Calculated properties

When ordered KTa0.5Nb0.5O3 [P4mm] (+1.5% strain applied along the [100] axis) is calculated with HSE06@PBE, the calculated minimum vertical band gap is 4.191 eV.